formula & system & functional & remark & result \\
\hline
transition state of the gas-phase oxidative addition Ru(cymene) + HF → RuH(cymene)F & triplet path; cymene: p-cymene & ωB97X-D3(BJ) & - & length of the breaking F–H bond 1.32 angstrom; Mayer bond order of the scissile fluorine–hydrogen bond 0.32; Ru-F distance (forming bond) 2.15 angstrom; MBO of the forming Ru–F bond 0.39; Ru-H distance (forming bond) 1.63 angstrom; MBO of the forming Ru–H bond 0.60 \\
gas-phase oxidative-addition pathway from Ni(CO)$_{3}$ + HF to NiHF(CO)$_{3}$ & - & ωB97X-D3(BJ) & the path may end in a higher isomer of the product & F···H separation in the product after cleavage of this bond 3.28 angstrom; MBO(F···H) for the cleaved bond in the product 0.03; d(Ni–F) of the new bond in the product 1.84 angstrom; Ni-F Mayer BO (bond formed, product) 0.74; d(Ni–H) of the new bond in the product 1.44 angstrom; Ni-H Mayer BO (bond formed, product) 0.84 \\
formation of RhHCl3F from RhCl3 and HF by gas-phase oxidative addition & - & ωB97X-D3(BJ) & a species has a lower, rearranged form & F···H separation in the product after cleavage of this bond 2.45 angstrom; MBO(F···H) for the cleaved bond in the product 0.00; d(Rh–F) of the new bond in the product 1.85 angstrom; Rh-F Mayer BO (bond formed, product) 0.77; d(Rh–H) of the new bond in the product 1.48 angstrom; Rh-H Mayer BO (bond formed, product) 0.93 \\